Computed values

We ran RPBE on rescaled rev-vdW-DF2 geometries on H replacing one Si atom at a depth of 0.6 Å in Ni-terminated δ-Ni2Si(100) (b < a < c, H sits off-centre in its vacancy, formation of the vacancy included) (remark: the same calculation in rev-vdW-DF2 missed its lab check on pure metals; the clean slab may be magnetic) and found that its substitution energy (H taken from gaseous ½ H2, Si returned to solid Si) is 2.15 eV. When a defect pair of a substitutional fluorine impurity at the oxygen site and a substitutional yttrium impurity at the zirconium site in baddeleyite (zirconium oxide) (charge +1, spin 1/2, on the O site with 3 Zr at a mean 2.09 Å, about C1 symmetry, nucleus: Zr with 7 O at 2.05 to 2.28 Å, 2.18 Å from the atom with the most spin) is calculated with DD-PBE0 on HSE06 geometries (remark: the isotropic part is numerically unsure by about 3 MHz; the isotropic part lacks core polarization), the isotropic ⁹¹Zr hyperfine coupling a is 9.56 MHz. We ran RPBE on interfacial diffusion of Mg at the Cu(111)/β-Si3N4(0001) coincidence interface (commensurate 9:1 interface supercell, rotated 0°, Si3N4 strained -0.3%/-0.3%) (remark: the same calculation in r2SCAN missed its lab check; an idealized interface; may depend on the cell's width) and found that its segregation energy from its most stable site in bulk Cu (negative if bound) is -0.77 eV. When a freestanding 0.98-nm-thick (0001)-oriented thin film of ditantalum nitride (space group P-3m1) (6-atomic-layer slab, Ta-terminated on both sides, unrelaxed spacing of 1.26 Å to the subsurface N layer) is calculated with r²SCAN (remark: not checked against measurements), the excess energy over the bulk crystal (0 K) is 0.528 eV/atom and the excess energy per nominal surface area (0 K) is 3.10 J/m². We ran DLPNO-CCSD(T)/CBS//B3LYP-D4 plus ωB97M-V/SMD solvation on the aqueous cleavage of the Si-Si bond of SiH2(SiH3)-SiH3 (a cluster model of silicon) by OH⁻ (2 further explicit waters, etchant at 1 mol/L, associative path) (remark: this method missed its lab check) and found that its Gibbs energy barrier at 25 °C (largest rise from the reactants or any minimum reached first) is 43.8 kJ/mol and its log10 of the Eyring rate per bond in s⁻¹ (25 °C, 1 mol/L of etchant) is 5.1. We ran HSE06-D3(BJ)//r²SCAN+rVV10 on the reaction H2O → OH* + H* (dissociative adsorption) on bare TiO2(101) in the anatase structure (A_cell = 1.16 nm²) (remark: r2SCAN+rVV10 missed its lab check on barriers) and found that its activation barrier (from the adsorbed state) is 0.74 eV, its transition-state energy (relative to the separated reactants) is -0.19 eV and its reverse barrier is 0.34 eV. We ran PBE0-D3(BJ) on r²SCAN+rVV10 geometries on the reaction Mg-O + HF → Mg-F + H-O of one molecule with one Mg-O bond in non-crystalline CaMgSi2O6 (at one 1.91 Å bond picked for a low product, with the attacked Mg bonded to 5 O, and the leaving O to 1 Si, 1 Mg and 1 Ca at angles of 98° and 123° to the bond) (remark: the same calculation in r2SCAN+rVV10 missed its lab check on reaction energies; a learned potential made the glass; other bonds change too; the search is unsure in glasses with a metal; the molecule falls apart with no barrier; the attacked bond doesn't fully break) and found that its reaction energy (from the free gas and the empty glass, negative if favourable) is -1.64 eV. We ran RPBE on r²SCAN geometries on Ir migration by the vacancy mechanism in ScAl (space group Pm-3m) (on Sc's site, paired with a vacancy of Sc) (remark: not checked against measurements; activation energies built on it missed their lab check) and found that its migration barrier (in all three dimensions) is 1.15 eV and its top of the highest hop in which the guest moves (above the lowest guest-vacancy pair) is 1.15 eV.